DFT (r2SCAN) predicts that LiRh$_{3}$ [Imm2] (remark: not checked against measurements) has an A$_{FS}$ (sum of spin-up and spin-down) of 46.9 Å⁻², a v$_{F}$ (Fermi-surface average) of 5.81 ×10⁵ m/s and a g(E$_{F}$), electronic density of states per atom at the Fermi level of 0.801 states/(eV atom).